r²SCAN gives As2Br2Hg3Zn (Pc, monoclinic) an atomic volume of 33 Å³/atom.
r²SCAN gives O3Pb2Tl2 (C2/c, monoclinic) a ρ of 9.12 g/cc, an energy above the convex hull of competing phases of 24 meV atom⁻¹ and a cohesive energy per atom of 3.59 eV/atom.
r²SCAN predicts that HeSi (Fd-3m, cubic) has a magnetic moment per atom of 0.0 μ_B/atom.
r²SCAN+rVV10 predicts that GeMg2Ni3 (P63/mmc, hexagonal) has an atomic volume of 13 Å³/atom.